First-principles data

r²SCAN run on h-BN (P6₃/mmc), N_B-N_B pair finished: transition level above valence band (+2/+1) = 0.34 eV, transition level above valence band (+1/0) = 1.47 eV